First-principles data

crystal	case	theory	remark	result
pristine RuAl (110) facet	Si atom (in ISi; bonded to I, and to 2 Ru of the surface) of reacted SiI4 (split into ISi (on Ru) and 3 × I (on Ru)), 1.00 nm⁻² coverage	RPBE ΔSCF on r2SCAN+rVV10 geometries	its lab check passed, but had no case like this; other products may be lower	Si 2p3/2 core-level binding energy relative to E_F (calibrated against one experimental peak) 99.61 eV
Sn at the Σ13 (510) symmetric tilt boundary with a [001] tilt axis in bcc molybdenum	1.32 at/nm² of solute	RPBE	the same calculation in r2SCAN missed its lab check	most negative segregation energy among the sites, from the most stable site in bulk Mo (negative = attractive) -1.18 eV
amorphous HfO2, initial OH coverage 6.7 nm⁻², adsorbed HF amount 6.7 nm⁻²	1.20 nm² surface cell	r2SCAN+rVV10	a rebuilt layer, which a real surface needn't reach; from a provisional projection; one patch of a glass that a learned potential made	ICOHP_avg,before of retained O–Hf back bonds for surface O that ends up bonded to 1 added H -4.55 eV; mean ICOHP of the intact O–Hf back bonds after modification, for surface O bonded to 1 added H -3.15 eV
electron-attachment-induced dissociation of gaseous PS into S⁻ and a neutral phosphorus atom	-	B2GP-PLYP-D3(BJ)//ωB97X-D3(BJ)	not checked against measurements	E_th (thermochemical, 0 K) 2.38 eV
fcc-Al(111)/melt-quenched-TiN/fcc-Al(111) stack with a barrier of about 10 Å	lowest-energy configuration among 3 small samples, ordered bottom → top, parallel close-packed directions, leads aligned to each other	DFT-r2SCAN	this method missed its lab check; a learned potential made the glass; the film has reacted with the leads	W_sep (rigid) at the weakest rigid cut 1.64 J m-2; relaxed W_sep at the weakest rigid cut 1.61 J m-2; rigid work of separation between the lower Al and the TiN 7.30 J m-2; rigid work of adhesion of the TiN/top Al interface 4.73 J m-2
O vacancy near the amorphous HfO2/amorphous In2O3 interface	a-In2O3 side, 6.5 Å from interface 2, site with 4 In nearest neighbors	TASK	one site in one model; a metastable level in HSE06; the glass itself may hold the carrier; not converged with the cell's size; the same calculation in HSE06 missed its lab check	thermodynamic charge-state transition energy (+1/0) measured from the valence band top of amorphous In2O3 1.03 eV
t-phase Hf0.5Zr0.5O2 (space group P42/nmc) with 6.25 cation% Si	in-plane lattice fixed to the polar phase's (001) plane at -1% biaxial strain, most stable orientation of this phase, one Hf15Zr15Si2O64 special quasirandom structure	DFT-PBEsol	the same calculation in r2SCAN+rVV10 missed its lab check; the tetragonal cell is distorted, and is tetragonal only on average	average clamped static dielectric constant 31.1; static κ normal to the film at fixed strain, in-plane fourfold axis 35.3; smallest principal static relative permittivity, strain-clamped 19.9; middle principal static relative permittivity at fixed strain 34.5; largest eigenvalue of the static dielectric tensor at fixed strain 38.9
single Mo atom adsorbed on Ag(110)	-	transition-state theory on RPBE with r2SCAN+rVV10's prefactor	the same calculation in r2SCAN+rVV10 missed its lab check on barriers; the adatom is metastable, as it's lower once it enters or rearranges the surface; the prefactor is assumed, and may be tenfold off; only a scale, as the barrier is under 3 kT	single-path hopping rate in the most favorable direction at 400 °C 3.1e+11 s⁻¹